First-principles data

Compound & Case & Method & Remark & Result \\
\hline
bridged organosilica glass (SiCOH) with 25% CH₂ and 75% O bridges (simulated as Si₃₂C₁₆O₄₈H₃₂) & one Xe atom, at one cell's lowest site, centred 3.44 Å from the nearest atom of the undisturbed glass, closest contact Xe to H 3.46 Å, at rest & r2SCAN+rVV10 & the glass is a bond-switching model & net Bader charge of the xenon atom 0.02 e; displacement of the most displaced atom of the amorphous host 0.03 Å; host strain energy 0.00 eV \\
OSG network (SiCOH) of composition Si₂₇C₁₈O₄₅H₅₄ with 1.5 silicon atoms per CH3 group & one Xe atom, at one cell's bottleneck, centred 1.54 Å from the nearest atom of the undisturbed glass, closest contact Xe to H 2.90 Å, at the transition state & r2SCAN+rVV10 & the glass is a bond-switching model & net Bader charge of the xenon atom 0.03 e; displacement of the most displaced atom of the amorphous host 1.76 Å; host strain energy 0.91 eV \\
ZrO₂(1̄11) (monoclinic, hydroxylated, bridging OH at 4.5 nm⁻²) & Xe atom (no bond to the surface) of reacted XeF2 (split into Xe (with no bond to the surface) and 2 × F (on Zr)), coverage 0.75 per nm² & r2SCAN on r2SCAN+rVV10 geometries & other products may be lower & ground-state partial charge on Xe from Bader analysis 0.02 e; Bader charge on Xe in the core-hole state, including the charge of the hole 0.97 e; Bader electron gain ΔN of the adsorbate in response to core ionization (overestimates the transferred charge) 0.09 \\
hydrogenated amorphous carbon (a-C:H) with 36% H (modelled as C96H54) & one Xe atom, at one cell's bottleneck, in a ring of 15 C atoms, centred 0.39 Å from the nearest atom of the undisturbed glass, closest contact Xe to C 2.04 Å, at the transition state & r2SCAN+rVV10 & the glass is a bond-switching model; the gas is partly an ion, which semilocal DFT favours & net Bader charge of the xenon atom 0.48 e; displacement of the most displaced atom of the amorphous host 2.19 Å; host strain energy 4.94 eV \\
H_fcc/Ru(0001) at θ_H = 1 & Xe atom (no bond to the surface) of reacted XeF2 (split into Xe (with no bond to the surface), F (on Ru) and HF (with H from the slab, with no bond to the surface)), coverage 0.99 per nm² & r2SCAN on r2SCAN+rVV10 geometries & other products may be lower & ground-state partial charge on Xe from Bader analysis 0.01 e; Bader charge on Xe in the core-hole state, including the charge of the hole 0.93 e; Bader electron gain ΔN of the adsorbate in response to core ionization (overestimates the transferred charge) 0.14 \\
low-density SiO₂ glass & one Xe atom, at one cell's bottleneck, in a ring of 10 Si and 10 O atoms, centred 2.88 Å from the nearest atom of the undisturbed glass, closest contact Xe to O 3.08 Å, at the transition state & r2SCAN+rVV10 & the glass is a bond-switching model; the top is approximate, as no saddle converged & net Bader charge of the xenon atom 0.04 e; displacement of the most displaced atom of the amorphous host 0.42 Å; host strain energy 0.16 eV \\
Si₄O₅N₂ in the amorphous state & one Xe atom, at one cell's lowest site, centred 3.17 Å from the nearest atom of the undisturbed glass, closest contact Xe to O 3.25 Å, at rest & r2SCAN+rVV10 & a learned potential made the glass & net Bader charge of the xenon atom 0.05 e; displacement of the most displaced atom of the amorphous host 0.09 Å; host strain energy 0.04 eV \\